Simulation summary

At the DFT (LDA) level, LiMnAs in P4/nmm (remark: not the ground state; doubtful: it includes the strain energy of another functional's geometry) shows a heat of formation of -0.22 eV per atom.
At the SevenNet-l3i5 (machine-learned potential) level, Pb2SnSi3C6 in P1 shows a heat of formation of 0.75 eV per atom.
At the mBEEF level, AuCaAs in P-62m shows a heat of formation of -0.93 eV per atom.
According to PET-OMat-S (machine-learned potential), CaOsN3 in Cmcm has a heat of formation of -0.13 eV per atom.
According to DFT-HSE06, Cu4Zn2Ir in R3m (remark: doubtful: it includes the strain energy of another functional's geometry) has a heat of formation of 0.00 eV per atom.
At the PET-OMat-S (machine-learned potential) level, ordered CdS0.6Te0.4 in Imm2 shows a heat of formation of -0.55 eV per atom.
According to DFT-HSE06, IrMnTiGe in F-43m has a heat of formation of -0.41 eV per atom.
At the rVV10 level, ZrTaHf2S8 in P3m1 shows a heat of formation of -1.54 eV per atom.
At the rev-vdW-DF2 level, CuInI4 in C2/m shows a heat of formation of -0.61 eV per atom.
According to BLYP, V2NbGa2 in P4/mbm (remark: doubtful: it includes the strain energy of another functional's geometry) has a heat of formation of -0.04 eV per atom.
At the DFT-r2SCAN level, InSb3Se2Te4 in Imm2 shows a heat of formation of -0.05 eV per atom.
At the DFT (LDA) level, Pt4Ba2GeSb3 in P-4m2 (remark: doubtful: it includes the strain energy of another functional's geometry) shows a heat of formation of -0.77 eV per atom.